First-principles data

GLLB-SC gives cubic BaTiO₃ [Pm3̄m] (remark: doubtful) a mh* (harmonic average over directions) of 1.358 m_e.
DFT (PBEsol) predicts that Mg₂ZnCdO₄ [P4̄m2] (periodic 1/1 multilayer) (remark: doubtful) has a mh* (harmonic average over directions) of 0.696 m_e.